formula	space group	case	functional	result
V2Nb3N5	P-6m2	lattice fixed to that of Ta2Nb3N5	DFT-PBEsol	average nearest-neighbour interatomic distance 2.207 Å; average distance from the V site to its 6 nearest neighbors 2.161 Å
ZrWSi	Ima2	-	HSE03+SOC	computed E_gap 0.00 eV